Simulation summary

r²SCAN+rVV10 run on clean, 2×1-reconstructed (001) face of silicon, gain peak (mostly the Ge-H stretch of GeH bonded to three Si) in the infrared difference spectrum (after less before, reacting groups only, field normal to the surface, 20 cm-1 line width) of the step SiH3CH3(g) → SiH2CH3* + H* (at neighbouring atoms of two dimers in one row (bare Ge and bare Ge)), 2.4 nm² supercell (remark: not checked against measurements; this method's intensities are noisy on Si and Ge, and weak ones by twofold or more; the product may have lower forms) finished: integrated absorption intensity A gained per cell, as for one IR line of equal height = 19 km/mol
r²SCAN+rVV10 run on bare α-quartz SiO2(0001), closed by siloxane bridges, gain peak (mostly the N-C stretch of CH3 bonded to N) in the infrared difference spectrum (after less before, reacting groups only, field normal to the surface, 20 cm-1 line width) of the step Hf(NEtMe)4 → Hf(NEtMe)3* + NEtMe*, 1.4 nm² supercell (remark: not checked against measurements; the product may have lower forms) finished: integrated absorption intensity A gained per cell, as for one IR line of equal height = 29 km/mol